Calculated properties

Within HSE06 hybrid DFT, a (1 1 1)-oriented surface of Ti3In (Pm-3m, No. 221) (11.9 Å thick) is found to have a computed energy gap of 0.00 eV. Within r2SCAN meta-GGA, a (1 1 0)-oriented surface of HfZr2CN2 (I4/mmm, No. 139) (9.1 Å thick) is found to have a mean distance to the closest neighbouring atom of 2.203 Å, a slab thickness between the outermost nuclei of 7.005 Å and a minimum distance between any two atoms of 2.102 Å.